## amorphous In-Ga oxide (In:Ga = 1:5), Ga atom (with a share of the trapped electrons; neighbours O at 1.87, 1.91 and 1.94 Å; nearest metal Ga at 2.47 Å; 1.45 Å from the defect) at an O vacancy (charge 0; the missing O was bonded to 3 Ga; nearest metals Ga at 1.4 Å, Ga at 1.7 Å, Ga at 2.1 Å, Ga at 3.1 Å and Ga at 3.6 Å)
HSE06 on r2SCAN geometries results
remark: such values missed their lab check; a learned potential made the glass
⁷¹Ga quadrupolar coupling constant C_Q: -21.9 MHz
quadrupole asymmetry parameter η: 0.81